Simulation summary

Q: What does DFT (PBEsol) give for the (100) surface of Hf2PbSi [Pmn21] (5.9 Å film) (remark: doubtful: it includes the strain energy of another functional's geometry)?
A: The surface energy per unit area is 1.46 J m-2.

Task: estimate the DFT (PBE) result for the (11-20) surface of trigonal InGa2As2Bi [P3m1] (4.3 Å slab).
Answer: surface energy per unit area 0.24 J m-2

Task: estimate the PBEsol+D3 result for the (11-20) surface of trigonal ordered In0.5Ga0.5P [P3m1] (10.0 Å slab) (remark: doubtful: it includes the strain energy of another functional's geometry).
Answer: surface energy per unit area 0.83 J m-2

Task: estimate the DFT (PBE) result for the (100) surface of orthorhombic TiNiSi2 [Pmn2_1] (5.7 Å slab).
Answer: surface energy per unit area 1.41 J m-2

Q: What does DFT (PBEsol) give for the (100) surface of B11 TiAg [P4/nmm] (7.2 Å film)?
A: The surface energy per unit area is 1.84 J m-2.

Q: What does RPBE give for the (110) surface of zinc-blende aluminum nitride (10.9 Å slab)?
A: The surface energy per unit area is 2.04 J m-2.

Q: What does DFT (PBE) give for the (110) surface of cubic CsRbSnBr6 [F-43m] (15.7 Å slab)?
A: The surface energy per unit area is 0.07 J m-2.

Task: estimate the DFT (PBEsol) result for the (100) surface of orthorhombic HfPtSi2 [Pmn2_1] (8.2 Å slab) (remark: doubtful: it includes the strain energy of another functional's geometry).
Answer: surface energy per unit area 1.37 J m-2

Q: What does DFT (PBE) give for the (11-20) surface of hexagonal MnCo [P-6m2] (6.1 Å slab) (remark: doubtful: it includes the strain energy of another functional's geometry)?
A: The surface energy per unit area is 3.38 J m-2.

Q: What does DFT (PBEsol) give for the (010) surface of BaSrZn2O2S2 [Amm2] (3.9 Å film)?
A: The surface energy per unit area is 0.55 J m-2.

Task: estimate the PBEsol+SOC result for the (110) surface of zinc-blende magnesium telluride (6.9 Å slab) (remark: doubtful: it includes the strain energy of another functional's geometry).
Answer: surface energy per unit area 0.38 J m-2

Q: What does DFT (PBE) give for the (100) surface of TiSi [Cmmm] (10.9 Å film)?
A: The surface energy per unit area is 1.58 J m-2.

Q: What does r2SCAN meta-GGA give for the (010) surface of orthorhombic ordered PbS0.6Se0.4 [Immm] (6.1 Å slab)?
A: The surface energy per unit area is 0.15 J m-2.

Q: What does SevenNet-0 (machine-learned potential) give for the (100) surface of orthorhombic TiNb [Cmmm] (4.9 Å slab)?
A: The surface energy per unit area is 2.12 J m-2.

Q: What does PET-OMat-S (machine-learned potential) give for the (110) surface of beta-brass (CuZn) [Pm-3m] (12.4 Å film)?
A: The surface energy per unit area is 1.12 J m-2.

Task: estimate the DFT (PBE) result for the (11-20) surface of AlCu [P-6m2] (5.6 Å film).
Answer: surface energy per unit area 1.12 J m-2

Task: estimate the DFT (PBE) result for the (11-20) surface of trigonal Tl2CO [P3m1] (7.7 Å slab).
Answer: surface energy per unit area 0.57 J m-2

Q: What does DFT (PBEsol) give for the (0001) surface of 4H-gold [P6_3/mmc] (4.8 Å slab)?
A: The surface energy per unit area is 0.94 J m-2.
Experimentally, Au (fcc, Fm-3m) has a mean surface energy of 1.4 J/m² (solid surface tension).

Task: estimate the SevenNet-l3i5 (machine-learned potential) result for the (100) surface of monoclinic TiNbGeSi3 [C2] (6.3 Å slab).
Answer: surface energy per unit area 1.68 J m-2

Q: What does PBE+D3 give for the (100) surface of β-gallium(III) oxide [C2/m] (6.1 Å slab) (remark: doubtful: it includes the strain energy of another functional's geometry)?
A: The surface energy per unit area is 0.78 J m-2.

Task: estimate the r2SCAN meta-GGA result for the (010) surface of monoclinic ordered Hf0.25Ti0.75N [C2/m] (6.1 Å slab) (remark: doubtful: it includes the strain energy of another functional's geometry).
Answer: surface energy per unit area 3.02 J m-2

Task: estimate the DFT-LDA result for the (11-20) surface of trigonal ordered Ga0.5Al0.5N [P3m1] (7.9 Å slab) (remark: doubtful: it includes the strain energy of another functional's geometry).
Answer: surface energy per unit area 2.36 J m-2

Q: What does DFT (PBE) give for the (0001) surface of hcp zinc [P6_3/mmc] (10.2 Å slab)?
A: The surface energy per unit area is 0.30 J m-2.
Experimentally, it has a surface energy of 0.575 J/m² (hcp, single crystal, (0001) face, cleavage).

Task: estimate the DFT (PBE) result for the (11-20) surface of trigonal InGa2SbAs2 [P3m1] (8.6 Å slab).
Answer: surface energy per unit area 0.42 J m-2

Task: estimate the DFT (PBE) result for the (111) surface of fluorite-type nickel disilicide (15.6 Å slab) (remark: doubtful: it includes the strain energy of another functional's geometry).
Answer: surface energy per unit area 0.98 J m-2

Task: estimate the DFT-LDA result for the (110) surface of tetragonal TiCu [P4/mmm] (7.4 Å slab).
Answer: surface energy per unit area 2.11 J m-2

Q: What does DFT (PBEsol) give for the (100) surface of monoclinic Co2Pt3Ni [C2/m] (19.6 Å slab)?
A: The surface energy per unit area is 2.09 J m-2.

Q: What does DFT (PBEsol) give for the (11-20) surface of rhombohedral RuPdSi4 [R-3m] (8.0 Å slab)?
A: The surface energy per unit area is 1.40 J m-2.

Task: estimate the DFT (PBE) result for the (100) surface of tetragonal GaSn [I-4m2] (8.3 Å slab).
Answer: surface energy per unit area 0.41 J m-2

Task: estimate the r2SCAN+D3(BJ) result for the (010) surface of orthorhombic Ta2NbWMo2 [Cmm2] (6.9 Å slab) (remark: doubtful: it includes the strain energy of another functional's geometry).
Answer: surface energy per unit area 3.31 J m-2

Q: What does PET-OMat-S (machine-learned potential) give for the (110) surface of MoCoSi [F-43m] (3.9 Å film)?
A: The surface energy per unit area is 1.97 J m-2.

Q: What does SevenNet-0 (machine-learned potential) give for the (010) surface of monoclinic ordered Mg0.5Zn0.5O [C2/m] (6.0 Å slab)?
A: The surface energy per unit area is 1.71 J m-2.